DFT results

Crystal  Space group  Theory  Volume [Å³/atom]
Cd5SSe3Te  Imm2  PBE  30